Calculated properties

## Ga1 In1 N2 (No. 123)
MACE-MPA-0 (machine-learned potential) results
mixing energy relative to GaN and InN in the Fm3̄m structure: 81.35 meV per atom